First-principles data

| crystal | symmetry | case | functional | result |
|---|---|---|---|---|
| PdNiGe₂ | Pmn2₁ | uniaxial [001] strain of +2%, laterally clamped | PBEsol | nearest-neighbor distance averaged over all atoms 2.420 Å; shortest bond length from Pd to its first coordination sphere 2.408 Å; longest Pd–neighbour distance in the first coordination sphere 2.914 Å |
| α-titanium | - | (101̄0) biaxial strain, ε_∥ = -2.4%, ε_⊥ = 0 | LDA | nearest-neighbor distance averaged over all atoms 2.725 Å; shortest bond length from Ti to its first coordination sphere 2.725 Å; longest Ti–neighbour distance in the first coordination sphere 2.847 Å |
| VRu₅Co₄ | P4/mmm | with the lattice vectors of VFe₅Co₄ | PBEsol | nearest-neighbor distance averaged over all atoms 2.415 Å; mean first-shell distance ⟨R⟩ for the Ru site 2.519 Å |
| Mg₃ZnS₃Se | Pmm2 | (001) biaxial strain, ε_∥ = -3%, ε_⊥ = 0 | PBEsol | nearest-neighbor distance averaged over all atoms 2.363 Å; shortest bond length from S to its first coordination sphere 2.302 Å; longest S–neighbour distance in the first coordination sphere 2.406 Å |
| β-Ga2O3 | C2/m | +3% biaxial strain in the (001) plane, other dimensions held | PBE | nearest-neighbor distance averaged over all atoms 1.914 Å; shortest bond length from Ga to its first coordination sphere 1.877 Å; longest Ga–neighbour distance in the first coordination sphere 2.161 Å |
| cassiterite (tin(IV) oxide) | - | (001) biaxial strain, ε_∥ = +1.6%, ε_⊥ = 0 | r2SCAN | nearest-neighbor distance averaged over all atoms 2.077 Å; shortest bond length from Sn to its first coordination sphere 2.077 Å; longest Sn–neighbour distance in the first coordination sphere 2.096 Å |
| Si₉Ge₃N₁₆ | P1 | (100) biaxial strain, ε_∥ = -1.5%, ε_⊥ = 0 | PBE | nearest-neighbor distance averaged over all atoms 1.737 Å; shortest bond length from N to its first coordination sphere 1.709 Å; longest N–neighbour distance in the first coordination sphere 1.851 Å |
| tungsten(IV) sulfide (WS₂) | P6₃/mmc | under +3% shear between [112̄0] and [0001] | PBE+D3(BJ) | nearest-neighbor distance averaged over all atoms 2.406 Å; shortest bond length from S to its first coordination sphere 2.406 Å; longest S–neighbour distance in the first coordination sphere 2.409 Å |
| GaSbSe₂Te | R3m | with the lattice vectors of InSbSe₂Te | PBE+D3(BJ) | nearest-neighbor distance averaged over all atoms 2.784 Å; mean bond length between the Ga site and its 3 nearest neighbours 2.640 Å |
| Sb₂Se₂Te | - | nanosheet, biaxial in-plane strain ε = -1.5% | r2SCAN | nearest-neighbor distance averaged over all atoms 2.865 Å; geometric thickness (center to center of the outermost atoms) 7.241 Å; shortest bond length from Se to its first coordination sphere 2.796 Å; longest Se–neighbour distance in the first coordination sphere 2.796 Å |
| Na₄LiF₅ | I4/mmm | (001) biaxial strain, ε_∥ = +2%, ε_⊥ = 0 | PBE | nearest-neighbor distance averaged over all atoms 2.226 Å; shortest bond length from Li to its first coordination sphere 2.101 Å; longest Li–neighbour distance in the first coordination sphere 2.360 Å |
| CaF2 | Fm-3m | on the lattice of CdF2 | PBE | nearest-neighbor distance averaged over all atoms 2.377 Å; mean bond length between the Ca site and its 8 nearest neighbours 2.377 Å |
| NiMn | P4/mmm | +1.5% uniaxial strain along [001], other dimensions held | PBEsol | nearest-neighbor distance averaged over all atoms 2.478 Å; shortest bond length from Ni to its first coordination sphere 2.478 Å; longest Ni–neighbour distance in the first coordination sphere 2.522 Å |
| C15 HfZn₂ | Fd3̄m | under +3% shear between [001] and [110] | PBEsol | nearest-neighbor distance averaged over all atoms 2.679 Å; shortest bond length from Zn to its first coordination sphere 2.529 Å; longest Zn–neighbour distance in the first coordination sphere 2.584 Å |
| HfTiN₂ | P6̄m2 | under +0.75% shear between [112̄0] and [11̄00] | r2SCAN | nearest-neighbor distance averaged over all atoms 2.178 Å; shortest bond length from Ti to its first coordination sphere 2.165 Å; longest Ti–neighbour distance in the first coordination sphere 2.179 Å |
| TiMoS₄ | P6̄m2 | uniaxial [11̄00] strain of -1.5%, laterally clamped | rev-vdW-DF2 | nearest-neighbor distance averaged over all atoms 2.409 Å; shortest bond length from S to its first coordination sphere 2.406 Å; longest S–neighbour distance in the first coordination sphere 2.422 Å |
| PbHg5SeTe5 | P3m1 | on the lattice of PbCd5SeTe5 | PBE | nearest-neighbor distance averaged over all atoms 2.852 Å; mean bond length between the Hg site and its 4 nearest neighbours 2.840 Å |
| Zr₂PtSe₆ | - | nanosheet, with the lattice vectors of HfZr₂Se₆ | LDA | nearest-neighbor distance averaged over all atoms 2.559 Å; geometric thickness (center to center of the outermost atoms) 3.042 Å; mean bond length between the Pt site and its 6 nearest neighbours 2.528 Å |
| SrPd₂As₂ | I4/mmm | (001) biaxial strain, ε_∥ = +3%, ε_⊥ = 0 | r2SCAN | nearest-neighbor distance averaged over all atoms 2.758 Å |
| NaCl-type hafnium(IV) carbide | - | under +3.38% shear between [001] and [110] | LDA | nearest-neighbor distance averaged over all atoms 2.289 Å; shortest bond length from Hf to its first coordination sphere 2.289 Å; longest Hf–neighbour distance in the first coordination sphere 2.290 Å |
| Li₂Zn₂GaSb | Pm | (001) biaxial strain, ε_∥ = -3.6%, ε_⊥ = 0 | PBE | nearest-neighbor distance averaged over all atoms 2.576 Å; shortest bond length from Zn to its first coordination sphere 2.446 Å; longest Zn–neighbour distance in the first coordination sphere 2.931 Å |
| Sn₆MgZnO₈ | - | nanosheet, biaxial in-plane strain ε = +2% | PBEsol | nearest-neighbor distance averaged over all atoms 2.115 Å; geometric thickness (center to center of the outermost atoms) 2.330 Å; shortest bond length from O to its first coordination sphere 1.997 Å; longest O–neighbour distance in the first coordination sphere 2.267 Å |
| ZrNbO₄ | R3̄m | uniaxial [112̄0] strain of -2.25%, laterally clamped | PBEsol | nearest-neighbor distance averaged over all atoms 2.130 Å; shortest bond length from Nb to its first coordination sphere 2.119 Å; longest Nb–neighbour distance in the first coordination sphere 2.145 Å |
| silicon(IV) oxide (SiO₂) | P3₁21 | (0001) biaxial strain, ε_∥ = +3.6%, ε_⊥ = 0 | LDA | nearest-neighbor distance averaged over all atoms 1.615 Å; shortest bond length from Si to its first coordination sphere 1.615 Å; longest Si–neighbour distance in the first coordination sphere 1.618 Å |